With rev-vdW-DF2, we obtain for the reaction Ti(NH3)CpCl* → Ti(NH3)(Cp)* + Cl* on N/Ti-terminated TiN(100) a Ti-Cl distance in the transition state (breaking bond) of 3.39 Å, a magnitude of the transition state's imaginary frequency (rigid slab) of 82 cm-1, a net Bader charge on the adsorbate in the transition state of -0.04 e and a zero-point correction to the forward barrier of -0.02 eV. Calculations on the reaction Ti(N(CH3)2)2Cl2* → Ti(N(CH3)2)2Cl* + Cl* on Si-terminated C54-TiSi2(111) precovered with 3.7 N(CH3)2 per nm² (surface cell area 1.36 nm²) with rev-vdW-DF2 (remark: the saddle has no imaginary mode on a rigid slab; the surface itself rearranges; the layer rearranges into a higher form than its reference, and a lower one may exist) yield a Ti-Cl distance in the transition state (breaking bond) of 3.37 Å, a net Bader charge on the adsorbate in the transition state of -0.38 e and a zero-point correction to the forward barrier of 0.01 eV.